Computed values

Compound & Space group & Case & Functional & Computed smallest direct gap [eV] \\
\hline
Zn2CdMgO4 & No. 156 & (11-20) facet, 8.4 Å film & PBE & 1.308 \\